formula; case; method; remark; C_Q(¹⁷O) [MHz]; η (EFG)
amorphous InGaZnO₄ with a low mass density of 5.53 g cm⁻³; O atom (bonded to 3 In and 1 Zn at 1.96 to 2.30 Å), non-defective cell, melt-quench realization 1; r2SCAN; "such values missed their lab check; a learned potential made the glass"; 3.17; 0.34